Simulation summary

amorphous InGaZnO$_4$ with a low mass density of 5.24 g cm⁻³, Ga atom (with a share of the trapped electrons; neighbours O at 1.86, 1.89 and 1.95 Å; nearest metal Ga at 2.58 Å; 1.44 Å from the defect) at an O vacancy holding one H (charge -1; as H on metal; the missing O was bonded to 2 Ga and 1 Zn; nearest metals Ga at 1.4 Å, Ga at 1.4 Å, Zn at 1.9 Å, Ga at 3.8 Å and In at 3.8 Å)
functional: LAK on r2SCAN geometries
remark: such values missed their lab check; a learned potential made the glass; metals trap two of the electrons, and in HSE06 such forms are almost never as stable as charge +1
⁷¹Ga QCC (C_Q): -17.3 MHz
quadrupolar asymmetry parameter η$_Q$: 0.59